Calculated properties

## Ruddlesden–Popper Pb₂Cs₃Br₇
r2SCAN+rVV10 results
effective mass of conduction electrons within the a–b plane: 0.22 m_e
electron mass parallel to the c-axis: 9.0 m_e